When an O atom (neighbours Ga at 1.81 Å (which has 4 O), Zn at 1.94 Å (5 O), Zn at 1.99 Å (3 O); 2.85 Å from the defect) at an O vacancy (charge 0; the missing O was bonded to 1 In, 1 Ga and 1 Zn; nearest metals In at 1.7 Å, Zn at 2.0 Å, Ga at 2.1 Å, Zn at 2.8 Å and Ga at 3.1 Å) in amorphous InGaZnO4 cooled from the melt at 3 K/ps is calculated with HSE06 on r2SCAN geometries (remark: such values missed their lab check; a learned potential made the glass; it may ionize in a larger cell), the nuclear quadrupole coupling constant C_Q of ¹⁷O is 4.82 MHz and the EFG asymmetry parameter η is 0.60.